Calculated properties

According to HSE06+SOC, p-type carriers in KC6O3NH2Cl2 in P-1 has a Seebeck coefficient at 300 K (doping 1e+18 per cm³) of 632 μV/K, a Seebeck coefficient at 300 K (doping 1e+19 per cm³) of 433 μV/K, a Seebeck coefficient at 300 K (doping 1e+20 per cm³) of 235 μV/K and a Seebeck coefficient at 300 K (doping 1e+21 per cm³) of 57 μV/K. At the HSE06+SOC level, p-type carriers in K2Mg(NH2)4 in P21/c (remark: The holes are so heavy that they may hop rather than move in bands, which the calculation assumes) shows a Seebeck coefficient at 900 K (doping 1e+18 per cm³) of 813 μV/K, a Seebeck coefficient at 900 K (doping 1e+19 per cm³) of 614 μV/K, a Seebeck coefficient at 900 K (doping 1e+20 per cm³) of 416 μV/K and a Seebeck coefficient at 900 K (doping 1e+21 per cm³) of 213 μV/K.